First-principles data

Within r2SCAN, P substituting for Ru at the coincidence interface of RuAl(110) with Ti-terminated TiN(111) (one solute atom per 1.64 nm², matched at 13:21 surface cells, rotated by 11.3°, TiN strained by 1.7% and -1.2%) (remark: not checked against measurements; an idealized interface, with no sites tried inside the TiN; a lower, rearranged form isn't counted; the conductor would break within itself first) is found to have a free-surface segregation energy (substitutional, bulk RuAl reference, solute on the RuAl fracture face, negative = binding) of -2.09 eV.